thermal ALD of Ru on Ru(0001) from RuH2(PF3)4, then HCHO (doses: 10 Pa for 2 s then 100 Pa for 10 s, with 5 s purges) was studied in a mean-field microkinetic model on rev-vdW-DF2 (worse than guessing on published processes) (remark: this model missed its lab check; unlimited, CVD-like growth from an endless supply of gas, with solid C favoured; not yet steady), where its net Ru growth per cycle at 200 °C equals 0.20 atoms/nm².